1. tetragonal HfNbO4 (space group P-421m, #113): r2SCAN (remark: doubtful: a missing or small moment may come from starting with too little spin, or none) N(E) within ~0.4 eV of EF 0.569 states/eV per atom
2. rhombohedral YIn3Te4 (space group R-3m, #166): PBEsol N(E) within ~0.4 eV of EF 0.353 states/eV per atom
3. rhombohedral Ti2Te3 (space group R-3, #148): HSE06 N(E) within ~0.4 eV of EF 0.500 states/eV per atom
4. monoclinic Pd3PtGe2 (space group C2/c, #15), Si substitutional on Ge, 1 in every 8 substituted: PBEsol N(E) within ~0.4 eV of EF 0.215 states/eV per atom
5. Fe4S2TeSe (space group P4mm): r2SCAN+D3(BJ) N(E) within ~0.4 eV of EF 0.661 states/eV per atom, mixing enthalpy with respect to P4mm Fe2SSe and P4mm Fe2STe 0.629 meV per atom
6. tetragonal Rh2PtAl (space group I-4m2, #119): LAK N(E) within ~0.4 eV of EF 0.963 states/eV per atom
7. monoclinic Pt5Ag3 (space group C2/m, #12), Li substitutional on Ag (site 1 of 2), 1 in every 9 substituted: PBEsol N(E) within ~0.4 eV of EF 0.913 states/eV per atom
8. tetragonal YC2 (space group I4/mmm), Lu substituting for Y, 1 in 8: HSE12s N(E) within ~0.4 eV of EF 0.220 states/eV per atom
9. C15 NpNi2: PBEsol N(E) within ~0.4 eV of EF 2.005 states/eV per atom, spin polarization near the Fermi level 61.72 %, maximum local spin moment 3.069 Bohr magnetons
10. tetragonal Sc3Pd12Sn (space group P4/mmm, #123), neutral Pd vacancy (site 5 of 5), supercell of 32 atoms: TM N(E) within ~0.4 eV of EF 0.581 states/eV per atom
11. orthorhombic VMo (space group Pmmn, #59), Ta substitutional on vanadium (next to 8 Mo and 6 V), Ta doping level: 25%: r2SCAN+D3(BJ)-ATM+SOC N(E) within ~0.4 eV of EF 0.801 states/eV per atom
12. hexagonal HfRu6Zn (space group P-6m2, #187): r2SCAN N(E) within ~0.4 eV of EF 1.083 states/eV per atom, GH 73.11 GPa, Hill Young's modulus EH 199.6 GPa, c11 330.5 GPa, c12 201.5 GPa, c13 185.3 GPa